DFT results

When the band of the umbrella of CH3 bonded to Si (3 modes per cell) at the reacting site after the step SiMe3(NMe2) → SiMe3* + NMe2* on bare (110) surface of InAs (simulation cell of 1.6 nm²) is calculated with r2SCAN+rVV10 (remark: the product may have lower forms), the harmonic wavenumber (intensity-weighted mean) is 1243 cm-1 and the harmonic wavenumber with D in place of H is 983 cm-1.
We ran rev-vdW-DF2 on the band of the bend of OH bonded to Si (mixed with the motion of the slab's own bonds; Si-O stretch of OH bonded to Si; 2 modes per cell) at the reacting site before the step O-HfCl3* + H2O → O-HfCl2(OH)* + HCl (earlier: HfCl4 binds at O-H and loses Cl as HCl) on α-cristobalite SiO₂(101) surface with 4.9 single silanol groups per nm² (simulation cell of 1.6 nm²) (remark: such values missed their lab check in r2SCAN+rVV10; less sure, as it couples to atoms that were held) and found that its harmonic wavenumber (intensity-weighted mean) is 848 cm-1.
We ran rev-vdW-DF2 on the band of the bend of CH bonded to two C and three Mo (mixed with the bend of CH bonded to two C and two Mo; bend of CH bonded to two C, Mo and Pt; the highest in wavenumber of 4 such; 4 modes per cell) at the reacting site after the step Pt(MeCp)Me3 → Pt(MeCp)Me2* + Me* on Mo(110) with no preadsorbed species (simulation cell of 1.1 nm²) (remark: such values missed their lab check in r2SCAN+rVV10; other bonds also changed, which the equation doesn't show; the product may have lower forms) and found that its harmonic wavenumber (intensity-weighted mean) is 1138 cm-1.
When the band of the antisymmetric C-H stretch of CH3 bonded to Si (the higher in wavenumber of 2 such; 2 modes per cell) at the reacting site after the step SiMe3(NMe2) → SiMe3* + NMe2* on bare (0001)-oriented β-Si₃N₄ surface (simulation cell of 1.5 nm²) is calculated with r2SCAN+rVV10 (remark: such values missed their lab check in r2SCAN+rVV10; the product may have lower forms), the harmonic wavenumber (intensity-weighted mean) is 3196 cm-1, the anharmonic wavenumber (Morse estimate) is 3069 cm-1 and the harmonic wavenumber with D in place of H is 2362 cm-1.
We ran r2SCAN meta-GGA on La_Zr–Hᵢ in HfZrO₄ (Pc) (polar orthorhombic phase, Hf and Zr in alternate (001) planes, charge -2, C1 symmetry, local vibrational mode: the highest of 3) and found that its harmonic wavenumber is 1428 cm-1, its harmonic wavenumber (96-site cell, one k-point) is 1412 cm-1 and its harmonic wavenumber (D in place of the defect's H) is 1023 cm-1.
We ran rev-vdW-DF2 on the band of the Si-H stretch of SiH3 bonded to O (the 3rd highest in wavenumber of 3 such; one mode per cell) at the reacting site after the step O-H* + SiH3(NiPr2) → O-SiH3* + HNiPr2 on amorphous InGaZnO4 with 6.9 OH per nm² (1.2 nm² cell) (remark: such values missed their lab check in r2SCAN+rVV10; one small patch, and a learned potential made the glass; the product may have lower forms) and found that its harmonic wavenumber is 2063 cm-1.
When Mo_In–Si_In in bixbyite In₂O₃ (charge +2, C1 symmetry, further mode above the host's phonon bands: the 2nd highest of 2, largest on an O with 1 Mo, 2 In and 1 O as neighbours) is calculated with r2SCAN meta-GGA, the harmonic wavenumber is 651 cm-1.
When the band of the umbrella of CH3 bonded to C (one mode per cell) at the reacting site after the step Pt(MeCp)Me3 → Pt(MeCp)Me2* + Me* on Ru(0001), with a quarter layer of O in hcp hollows (2×2) (simulation cell of 1.0 nm²) is calculated with DFT (PBEsol) (remark: such values missed their lab check in r2SCAN+rVV10; the product may have lower forms), the harmonic wavenumber is 1334 cm-1.
We ran r2SCAN+rVV10 on the band of the rock of CH3 bonded to Si (mixed with the antisymmetric Si-C stretch of CH3 bonded to Si; the 2nd highest in wavenumber of 3 such; 2 modes per cell) at the reacting site after the step O-H* + SiMe3(NMe2) → O-SiMe3* + HNMe2 on saturated GaAs(110) with one Ga–OH bond per topmost Ga and one As–H bond per topmost As (simulation cell of 1.4 nm²) (remark: the product may have lower forms) and found that its harmonic wavenumber (intensity-weighted mean) is 751 cm-1 and its harmonic wavenumber with D in place of H is 615 cm-1.
When the band of the antisymmetric C-H stretch of CH3 bonded to N (the lower in wavenumber of 2 such; 5 modes per cell) at the reacting site after the step Si-H* + Hf(NEtMe)4 → Si-Hf(NEtMe)3* + HNEtMe on H-passivated Si₀.₅Ge₀.₅(100)-2×1 surface with one H atom per dimer atom (simulation cell of 1.2 nm²) is calculated with DFT (PBEsol) (remark: one random arrangement of the alloy; the product may have lower forms), the harmonic wavenumber (intensity-weighted mean) is 2915 cm-1.
When Si on Ge's site in alpha-quartz GeO2 (P3121) (charge 0, C2 symmetry, local vibrational mode: the 2nd highest of 10) is calculated with HSE06 at r2SCAN's lattice (remark: its lab check passed, but had no case like this; may lie within the host's longitudinal optical band), the harmonic wavenumber is 1042 cm-1.
When the band of the Si-O stretch of OH bonded to Si (2 modes per cell) at the reacting site before the step O-H* + MoO2Cl2 → O-MoO2Cl* + HCl on Si(100)-(2×1), with one OH and one H on each dimer, and every OH on the same side of the row (1.2 nm² cell) is calculated with rev-vdW-DF2, the harmonic wavenumber (intensity-weighted mean) is 783 cm-1.
We ran r2SCAN+rVV10 on a gain peak (mostly the antisymmetric C-H stretch of CH3 bonded to C) in the infrared difference spectrum (after less before, reacting groups only, field normal to the surface, 20 cm-1 line width) of the step EtSH → SEt* + H* (EtSH dissociates at a bond to H) on W(110) with no preadsorbed species (simulation cell of 1.1 nm²) (remark: such values missed their lab check in r2SCAN+rVV10; the product may have lower forms) and found that its harmonic wavenumber is 3093 cm-1.
We ran r2SCAN meta-GGA on Hᵢ in cuprite Cu₂O (charge +1, Cs symmetry, local vibrational mode: the 3rd highest of 6 found about its light atoms, a bend or wag of H across its bond to O) (remark: the structure may be metastable in r2SCAN) and found that its harmonic wavenumber is 852 cm-1 and its harmonic wavenumber (¹⁸O in place of ¹⁶O at an O 0.98 Å from the defect's H) is 849 cm-1.
When V_S–Hᵢ in molybdenite (MoS₂) (P6₃/mmc) (2H polytype, at the measured lattice, charge +1, C3v symmetry, local vibrational mode: the 2nd highest of 2, 2-fold degenerate) is calculated with r2SCAN meta-GGA, the harmonic wavenumber is 778 cm-1, the harmonic wavenumber (from the fewer displacements used to compare functionals) is 782 cm-1 and the harmonic wavenumber (D in place of the defect's H) is 554 cm-1.
When C_O–Y_Zr in monoclinic ZrO₂ (charge +2, at a 3-fold site of O, C1 symmetry, local vibrational mode: the highest of 2, mainly a stretch of O-C) is calculated with PBEsol at r2SCAN's lattice (remark: its lab check passed, but had no case like this), the harmonic wavenumber is 1075 cm-1.
When Mg on C's site next to interstitial C in C (Fd-3m) (charge -2, C1 but nearly Cs symmetry, local vibrational mode: the 2nd highest of 2 found about its light atoms, mostly of atoms other than the defect's C) is calculated with r2SCAN meta-GGA (remark: the defect has a further local mode, which wasn't calculated), the harmonic wavenumber is 1457 cm-1.
We ran r2SCAN+rVV10 on the band of the O-H stretch of hydrogen-bonded OH bonded to two Hf (3 modes per cell) at the reacting site before the step N-H* + HfCl4 → N-HfCl3* + HCl on monoclinic HfO₂(001) surface after amination, with 3.8 bridging NH₂ per nm² and 3.8 bridging OH per nm² (simulation cell of 1.1 nm²) (remark: such values missed their lab check in r2SCAN+rVV10) and found that its harmonic wavenumber (intensity-weighted mean) is 3070 cm-1 and its harmonic wavenumber with D in place of H is 2240 cm-1.
When the band of the rock of CH3 bonded to O (2 modes per cell) at the reacting site before the step OMe* → O* + CH3* (earlier: OMe is adsorbed alone) on Rh(111) with no preadsorbed species (simulation cell of 1.0 nm²) is calculated with DFT (PBEsol) (remark: such values missed their lab check in r2SCAN+rVV10), the harmonic wavenumber (intensity-weighted mean) is 1104 cm-1.
When Hᵢ in zinc blende BAs (charge +1, Cs symmetry, local vibrational mode: the highest of 3, an asymmetric B-H-As stretch) is calculated with r2SCAN meta-GGA (remark: rough, as the stretch pulls hard on its neighbours), the harmonic wavenumber is 2318 cm-1, the harmonic wavenumber (64-site cell, one k-point) is 2243 cm-1, the harmonic wavenumber (D in place of the defect's H) is 1660 cm-1 and the harmonic wavenumber (¹⁰B in place of ¹¹B at a B 1.26 Å from the defect's H) is 2320 cm-1.
When B_Ga–Beᵢ in GaN (charge +2, Cs symmetry, local vibrational mode: the highest of 13, mainly a stretch of N-B) is calculated with HSE06 at r2SCAN's lattice, the harmonic wavenumber is 1140 cm-1.
When S on P's site next to interstitial H in zinc-blende GaP (F-43m) (charge 0, C3v symmetry, local vibrational mode: the 2nd highest of 3 found about its light atoms, a bend or wag of H across its bond to Ga, 2-fold degenerate) is calculated with HSE06 at r2SCAN's lattice, the harmonic wavenumber (64-site cell, one k-point) is 820 cm-1.
We ran r2SCAN meta-GGA on C_O–N_O in α-Al₂O₃ (charge +1, C1 symmetry, local vibrational mode: the only one, mainly a stretch of N-C) (remark: its lab check passed, but had no case like this; the ground state's spin is unsure) and found that its harmonic wavenumber is 1220 cm-1, its harmonic wavenumber (¹³C in place of ¹²C at the defect's C) is 1193 cm-1 and its harmonic wavenumber (¹⁵N in place of ¹⁴N at the defect's N) is 1203 cm-1.
When P_Te–Hᵢ in CdTe (charge 0, C3v symmetry, local vibrational mode: the 3rd highest of 4, 2-fold degenerate) is calculated with r2SCAN meta-GGA (remark: the structure may be metastable in r2SCAN), the harmonic wavenumber is 287 cm-1, the harmonic wavenumber (64-site cell, one k-point) is 289 cm-1 and the harmonic wavenumber (D in place of the defect's H) is 273 cm-1.